Computed values

Within hybrid DFT (HSE06), a sulfur–fluorine defect pair (S_O–F_i) in monoclinic HfO2 (remark: S_O–F_i can rearrange into a lower defect) is found to have a magnetic moment (q = +2) of 1 μB, a magnetic moment (q = +1) of 0 μB and a magnetic moment (q = -1) of 0 μB.